Simulation summary

gaseous GeO(OH)2, name: dihydroxooxogermanium by binary-encounter-Bethe (BEB) theory on G0W0 levels//ωB97X-D3(BJ) (remark: not checked against measurements) => σ_ion (total, electron impact, 12 eV) 0.137 Å², σ_ion (total, electron impact, 15 eV) 0.815 Å², σ_ion (total, electron impact, 20 eV) 2.48 Å², σ_ion (total, electron impact, 30 eV) 5.08 Å², σ_ion (total, electron impact, 50 eV) 7.57 Å², σ_ion (total, electron impact, 70 eV) 8.36 Å²
gaseous TaCl5(OH2), name: aquapentachlorotantalum by binary-encounter-Bethe (BEB) theory on G0W0 levels//ωB97X-D3(BJ) (remark: not checked against measurements) => σ_ion (total, electron impact, 12 eV) 0.380 Å², σ_ion (total, electron impact, 15 eV) 3.45 Å², σ_ion (total, electron impact, 20 eV) 9.38 Å², σ_ion (total, electron impact, 30 eV) 17.1 Å², σ_ion (total, electron impact, 50 eV) 23.0 Å², σ_ion (total, electron impact, 70 eV) 24.1 Å²
gaseous Si(nBu)F3, name: butyltrifluorosilane by binary-encounter-Bethe (BEB) theory on G0W0 levels//ωB97X-D3(BJ) (remark: not checked against measurements) => σ_ion (total, electron impact, 12 eV) 0.0205 Å², σ_ion (total, electron impact, 15 eV) 0.889 Å², σ_ion (total, electron impact, 20 eV) 3.91 Å², σ_ion (total, electron impact, 30 eV) 9.44 Å², σ_ion (total, electron impact, 50 eV) 14.6 Å², σ_ion (total, electron impact, 70 eV) 16.2 Å²
gaseous MoH6, name: molybdenum hexahydride by binary-encounter-Bethe (BEB) theory on G0W0 levels//ωB97X-D3(BJ) (remark: not checked against measurements) => σ_ion (total, electron impact, 12 eV) 0.315 Å², σ_ion (total, electron impact, 15 eV) 1.89 Å², σ_ion (total, electron impact, 20 eV) 4.31 Å², σ_ion (total, electron impact, 30 eV) 7.03 Å², σ_ion (total, electron impact, 50 eV) 8.70 Å², σ_ion (total, electron impact, 70 eV) 8.88 Å²
gaseous MnOF, name: fluorooxomanganese by binary-encounter-Bethe (BEB) theory on G0W0 levels//ωB97X-D3(BJ) (remark: not checked against measurements; spin-contaminated) => σ_ion (total, electron impact, 12 eV) 0.0541 Å², σ_ion (total, electron impact, 15 eV) 0.486 Å², σ_ion (total, electron impact, 20 eV) 1.73 Å², σ_ion (total, electron impact, 30 eV) 3.53 Å², σ_ion (total, electron impact, 50 eV) 5.34 Å², σ_ion (total, electron impact, 70 eV) 6.06 Å²
gaseous MnO2Cl, name: chlorodioxomanganese by binary-encounter-Bethe (BEB) theory on Hartree-Fock orbitals with an ωB97M-V threshold (remark: not checked against measurements; its ionization threshold is unsure; Hartree-Fock's electronic state differs from DFT's, so it's rougher; a ground state's spin is unsure) => σ_ion (total, electron impact, 12 eV) 0.0165 Å²
gaseous BH3(AsH3), name: (arsine)trihydridoboron by binary-encounter-Bethe (BEB) theory on G0W0 levels//ωB97X-D3(BJ) (remark: not checked against measurements) => σ_ion (total, electron impact, 12 eV) 0.232 Å², σ_ion (total, electron impact, 15 eV) 1.44 Å², σ_ion (total, electron impact, 20 eV) 3.77 Å², σ_ion (total, electron impact, 30 eV) 6.73 Å², σ_ion (total, electron impact, 50 eV) 8.59 Å², σ_ion (total, electron impact, 70 eV) 8.67 Å²
gaseous MoO2Cl2(thf), name: dichlorodioxo(tetrahydrofuran)molybdenum by binary-encounter-Bethe (BEB) theory on G0W0 levels//ωB97X-D3(BJ) (remark: not checked against measurements) => σ_ion (total, electron impact, 12 eV) 0.225 Å², σ_ion (total, electron impact, 15 eV) 2.64 Å², σ_ion (total, electron impact, 20 eV) 8.30 Å², σ_ion (total, electron impact, 30 eV) 16.7 Å², σ_ion (total, electron impact, 50 eV) 24.0 Å², σ_ion (total, electron impact, 70 eV) 26.0 Å²